When tetragonal (P42/nmc) Hf0.5Zr0.5O2:Y,F with Y at a cation-site fraction of 6.25% and F at an anion-site fraction of 3.12% (zero external stress, random alloy modelled by one Hf15Zr15Y2O62F2 SQS) is calculated with HSE06 (remark: not checked against measurements; the tetragonal cell is distorted, and is tetragonal only on average), the ε∞ (mean) is 4.47.